DFT results

Si2CN4 in Aea2, Cd_Si defect by DFT-HSE06 => shortest Cd–N separation, defect charge -4 2.12 angstrom, cadmium displacement from the lattice site in the -4 charge state 0.47 angstrom